Computed values

amorphous SiO2 surface bearing 4.1 OH groups per nm², HfCl4 adsorbed on a full inhibitor layer of dichlorodimethylsilane (bound by SiMe2Cl2 + H* → SiC2H6Cl* + HCl; 2.8 per nm²), less one molecule per cell,, surface cell area 1.45 nm² by transition-state theory on optB88-vdW//r²SCAN+rVV10 (remark: not checked against measurements; one patch of a glass that a learned potential made; the slab has a lower form; with estimated vibrations) → Ea(molecular desorption, 250 °C) in the Arrhenius rate law 0.96 eV, common logarithm of k_des in s⁻¹ for the molecularly adsorbed species leaving intact at 150 °C 6.2, common logarithm of k_des in s⁻¹ for the molecularly adsorbed species leaving intact at 250 °C 8.4, common logarithm of k_des in s⁻¹ for the molecularly adsorbed species leaving intact at 350 °C 9.9
Ru(0001) (clean surface), tricarbonyl(2,3-dimethylbutadiene)ruthenium adsorbed on a full inhibitor layer of acetylacetone (enol) (bound by Hacac → C5H7O2* + ½ H2; 2.5 per nm²), less one molecule per cell,, surface cell area 1.57 nm² by transition-state theory on optB88-vdW//r²SCAN+rVV10 (remark: not checked against measurements; it binds more strongly between the inhibitors; the inhibitors move aside, over an unknown barrier; with estimated vibrations) → Ea(molecular desorption, 250 °C) in the Arrhenius rate law 0.86 eV, common logarithm of k_des in s⁻¹ for the molecularly adsorbed species leaving intact at 150 °C 9.5, common logarithm of k_des in s⁻¹ for the molecularly adsorbed species leaving intact at 250 °C 11.5, common logarithm of k_des in s⁻¹ for the molecularly adsorbed species leaving intact at 350 °C 12.8
bare TiN(100), butylamine adsorbed, 1.16 nm² cell by transition-state theory on rev-vdW-DF2//r²SCAN+rVV10 (remark: not checked against measurements) → Ea(molecular desorption, 250 °C) in the Arrhenius rate law 1.08 eV, common logarithm of k_des in s⁻¹ for the molecularly adsorbed species leaving intact at 150 °C 5.0, common logarithm of k_des in s⁻¹ for the molecularly adsorbed species leaving intact at 250 °C 7.5, common logarithm of k_des in s⁻¹ for the molecularly adsorbed species leaving intact at 350 °C 9.2, common logarithm of k_des in s⁻¹ for the molecularly adsorbed species leaving intact at 450 °C 10.3
amorphous HfO2 surface bearing 6.7 OH groups per nm², tetrakis(ethylmethylamido)hafnium adsorbed on a full inhibitor layer of bis(dimethylamino)dimethylsilane (bound by SiMe2(NMe2)2 + H* → SiC4H12N* + C2H7N; 1.7 per nm²), less one molecule per cell,, surface cell area 1.19 nm² by transition-state theory on rev-vdW-DF2//r²SCAN+rVV10 (remark: not checked against measurements; crowded by its periodic images; one patch of a glass that a learned potential made; with estimated vibrations) → Ea(molecular desorption, 250 °C) in the Arrhenius rate law 1.15 eV, common logarithm of k_des in s⁻¹ for the molecularly adsorbed species leaving intact at 150 °C 6.7, common logarithm of k_des in s⁻¹ for the molecularly adsorbed species leaving intact at 250 °C 9.4, common logarithm of k_des in s⁻¹ for the molecularly adsorbed species leaving intact at 350 °C 11.1
amorphous Al2O3 surface bearing 7.2 OH groups per nm², WCl5 adsorbed, surface cell area 1.11 nm² by transition-state theory on HSE06-D3(BJ)//r²SCAN+rVV10 (remark: not checked against measurements; includes a surface proton's move; one patch of a glass that a learned potential made; the adsorbed molecule has a nearly broken bond; the slab has a lower form) → Ea(molecular desorption, 250 °C) in the Arrhenius rate law 2.30 eV, common logarithm of k_des in s⁻¹ for the molecularly adsorbed species leaving intact at 150 °C -8.5, common logarithm of k_des in s⁻¹ for the molecularly adsorbed species leaving intact at 250 °C -3.3, common logarithm of k_des in s⁻¹ for the molecularly adsorbed species leaving intact at 350 °C 0.3, common logarithm of k_des in s⁻¹ for the molecularly adsorbed species leaving intact at 450 °C 2.8
amorphous Si3N4 with 4.3 NH2 and 4.3 NH per nm², Mo(CO)6 adsorbed on a full inhibitor layer of trichloro(propyl)silane (bound by Si(nPr)Cl3 + H* → SiC3H7Cl2* + HCl; 2.6 per nm²), less one molecule per cell,, 1.16 nm² cell by transition-state theory on HSE06-D3(BJ)//r²SCAN+rVV10 (remark: not checked against measurements; one patch of a glass that a learned potential made; the slab has a lower form; with estimated vibrations) → Ea(molecular desorption, 250 °C) in the Arrhenius rate law 0.47 eV, common logarithm of k_des in s⁻¹ for the molecularly adsorbed species leaving intact at 150 °C 10.8, common logarithm of k_des in s⁻¹ for the molecularly adsorbed species leaving intact at 250 °C 11.9, common logarithm of k_des in s⁻¹ for the molecularly adsorbed species leaving intact at 350 °C 12.6
W(110) (clean surface), MoCl5 adsorbed on a full inhibitor layer of trimethoxy(propyl)silane (bound by Si(nPr)(OMe)3 → SiC5H13O2* + CH2O* + ½ H2; 2.0 per nm²), surface cell area 1.48 nm² by transition-state theory on r²SCAN+rVV10 (remark: not checked against measurements; the reference layer relaxed to a lower form; with estimated vibrations) → Ea(molecular desorption, 400 °C) in the Arrhenius rate law 2.48 eV, log10 of the pre-exponential factor for molecular desorption in s⁻¹ at 400 °C 18.7, common logarithm of k_des in s⁻¹ for the molecularly adsorbed species leaving intact at 250 °C -5.2, common logarithm of k_des in s⁻¹ for the molecularly adsorbed species leaving intact at 400 °C 0.1, common logarithm of k_des in s⁻¹ for the molecularly adsorbed species leaving intact at 550 °C 3.5
bare Cu(111), RuO4 adsorbed on a full inhibitor layer of butylamine (bound by BuNH2 → C4H10N* + ½ H2; 6.1 per nm²), 1.48 nm² cell by transition-state theory on rev-vdW-DF2//r²SCAN+rVV10 (remark: not checked against measurements; it binds more strongly between the inhibitors; the adsorbed precursor is ionized, so this holds only at about one per cell; with estimated vibrations) → Ea(molecular desorption, 250 °C) in the Arrhenius rate law 0.62 eV, common logarithm of k_des in s⁻¹ for the molecularly adsorbed species leaving intact at 150 °C 8.0, common logarithm of k_des in s⁻¹ for the molecularly adsorbed species leaving intact at 250 °C 9.4, common logarithm of k_des in s⁻¹ for the molecularly adsorbed species leaving intact at 350 °C 10.4